Ru in bcc Mo at the Σ = 3 symmetric tilt boundary, GB plane (111), rotation axis [1-10] (energetically preferred site, 0.69 nm² of boundary area per solute atom) was studied in r2SCAN, where its closest Ru-Mo separation at the solute atom equals 2.44 Å, its Bader charge of the Ru solute equals -1.03 e and its Voronoi cell volume of the Ru solute equals 15.0 Å3.